Simulation summary

r2SCAN+U+rVV10 gives NiAu2F8 (C2, monoclinic) a size of the spin moment per nickel atom with spin-orbit interaction included of 1.74 Bohr magnetons.
r2SCAN predicts that Yb5Si4 (Pnma, orthorhombic) has a size of the spin moment per ytterbium atom with spin-orbit interaction included of 0.24 Bohr magnetons and a total m_s (with SOC) of 1.29 μB per formula unit.
r2SCAN gives Ti4ZnSn (C2/m, monoclinic) a size of the spin moment per titanium atom with spin-orbit interaction included of 0.30 Bohr magnetons.
r2SCAN gives MnPt2 (Cmcm) a size of the spin moment per manganese atom with spin-orbit interaction included of 4.01 Bohr magnetons.
r2SCAN+rVV10 predicts that RbGd2CuTe4 (Cmcm, orthorhombic) has a size of the spin moment per gadolinium atom with spin-orbit interaction included of 6.99 Bohr magnetons.
r2SCAN predicts that FeCoPt (P63/mmc) has a size of the spin moment per iron atom with spin-orbit interaction included of 3.11 Bohr magnetons, a size of the spin moment per cobalt atom with spin-orbit interaction included of 1.95 Bohr magnetons, a size of the spin moment per platinum atom with spin-orbit interaction included of 0.40 Bohr magnetons and a total m_s (with SOC) of 5.21 μB per formula unit.
r2SCAN gives TaFeAl (Amm2) a size of the spin moment per iron atom with spin-orbit interaction included of 2.23 Bohr magnetons and a total m_s (with SOC) of 0.95 μB per formula unit.
r2SCAN gives Np2Pu3NbN6 (C2/m, monoclinic) a size of the spin moment per neptunium atom with spin-orbit interaction included of 2.51 Bohr magnetons, a size of the spin moment per plutonium atom with spin-orbit interaction included of 4.07 Bohr magnetons and a size of the spin moment per nitrogen atom with spin-orbit interaction included of 0.10 Bohr magnetons.
r2SCAN predicts that BaAu(SeO3)2 (C2/c) has a size of the spin moment per gold atom with spin-orbit interaction included of 0.45 Bohr magnetons.
r2SCAN+U gives Fr2CuCr4O14·2H2O (P-1, triclinic) a size of the spin moment per copper atom with spin-orbit interaction included of 0.70 Bohr magnetons and a total m_s (with SOC) of 1.00 μB per formula unit.
r2SCAN+U gives Bi2MgNiO6 (P21/c, monoclinic) a size of the spin moment per nickel atom with spin-orbit interaction included of 1.67 Bohr magnetons.
r2SCAN predicts that HfZr2TiN (P4/mmm, tetragonal) has a size of the spin moment per titanium atom with spin-orbit interaction included of 1.07 Bohr magnetons.
r2SCAN+rVV10 gives CsCuNpS3 (Cmcm, orthorhombic) a size of the spin moment per neptunium atom with spin-orbit interaction included of 2.81 Bohr magnetons and a total m_s (with SOC) of 2.88 μB per formula unit.
r2SCAN+U gives Ra2FeTaO6 (Fm-3m, cubic) a size of the spin moment per iron atom with spin-orbit interaction included of 4.06 Bohr magnetons.
r2SCAN+rVV10 gives GeVTe3 (R-3, rhombohedral) a size of the spin moment per vanadium atom with spin-orbit interaction included of 2.03 Bohr magnetons.
r2SCAN gives EuHfF7 (P21, monoclinic) a size of the spin moment per europium atom with spin-orbit interaction included of 5.84 Bohr magnetons and a total m_s (with SOC) of 5.98 μB per formula unit.
r2SCAN+rVV10 gives Ba4NiI3 (P2/c, monoclinic) a size of the spin moment per nickel atom with spin-orbit interaction included of 0.35 Bohr magnetons.
r2SCAN predicts that Sr2MnPt4Ga3 (P-4m2, tetragonal) has a size of the spin moment per manganese atom with spin-orbit interaction included of 4.01 Bohr magnetons.
r2SCAN+U gives FeTaMoO6 (P42nm) a size of the spin moment per iron atom with spin-orbit interaction included of 3.39 Bohr magnetons and a size of the spin moment per molybdenum atom with spin-orbit interaction included of 0.57 Bohr magnetons.
r2SCAN predicts that Ti2FeCo2IrAl2 (P-4m2) has a size of the spin moment per iron atom with spin-orbit interaction included of 1.06 Bohr magnetons and a total m_s (with SOC) of 0.42 μB per formula unit.
r2SCAN+U gives KTl2Cu2F7 (I4/mmm, tetragonal) a size of the spin moment per copper atom with spin-orbit interaction included of 0.79 Bohr magnetons.
r2SCAN gives MnPdPt4As (P4/mmm, tetragonal) a size of the spin moment per manganese atom with spin-orbit interaction included of 4.19 Bohr magnetons and a total m_s (with SOC) of 4.63 μB per formula unit.
r2SCAN gives Bi3TcO7 (P21, monoclinic) a size of the spin moment per technetium atom with spin-orbit interaction included of 1.14 Bohr magnetons and a total m_s (with SOC) of 1.98 μB per formula unit.
r2SCAN+rVV10 predicts that Tl4Ce3InSe8 (R-3m, rhombohedral) has a size of the spin moment per cerium atom with spin-orbit interaction included of 0.95 Bohr magnetons.